Computed values

PCH3 on the (001) face of Al/Cu-terminated η2-CuAl in the b < c < a setting / rev-vdW-DF2 / shortest adsorbate-to-substrate P–Al bond distance: 2.49 Å / shortest adsorbate-to-substrate P–Cu bond distance: 2.57 Å / length of the C–H bond in the adsorbed state: 1.10 Å / length of the C–P bond in the adsorbed state: 1.87 Å